Within PBEsol ΔSCF on r²SCAN geometries, a Pt atom (bonded to 1 N at 1.96 Å, 7 Pt at 2.71 to 2.83 Å and 1 Hf at 3.50 Å; bonded to the added N; in the electrode's outer plane) at interstitial N (0.9 Å outside the electrode's outer plane) in a stack of amorphous HfO<sub>2</sub> MIM capacitor with Pt(111) electrodes (remark: atoms' shifts narrowly missed their lab check; one small model of the interface; the stack has a lower, rebuilt form) is found to have a core-level Pt 4f binding-energy shift (relative to the same atom without the defect) of 0.67 eV, an initial-state part of the Pt 4f shift (relative to the same atom without the defect) of 0.51 eV and a final-state (screening) part of the Pt 4f shift (relative to the same atom without the defect) of 0.16 eV.